At the GGA-PBEsol level, a thin (010)-oriented layer of ZrNi (thickness ≈ 15 Å, Ti substituted for the outermost Zr) shows a work function of 4.1 eV.

According to optB86b-vdW, phosphorus replacing sulfur (P_S) (next to 1 Mo and 2 Ta) in a sheet of TaMoS4 (with 4.17% phosphorus) has a work function of 6.1 eV.

According to PBE+D3(BJ), a 2D slab of BiVC2 [P6_3mc, hexagonal] (2-layer slab) (remark: doubtful) has a work function of 5.7 eV.

According to GGA-PBE, a (100) film of ZrAl3 (about 8 Å thick) has a work function of 4.2 eV.

At the GGA-PBE level, the (001) surface of C54 TiGe2 [Fddd] (8.8 Å film) shows a work function of 3.9 eV.

According to SCAN, the LiCd(311) surface [Fd-3m, cubic] (7.8 Å slab) has a work function of 3.6 eV.

At the GGA-PBEsol level, the TiW(010) surface [Cmmm, orthorhombic] (6.8 Å slab) shows a work function of 4.3 eV.

According to GGA-PBEsol, the InLiO(110) surface [P4/mmm, tetragonal] (10.4 Å slab) has a work function of 4.0 eV.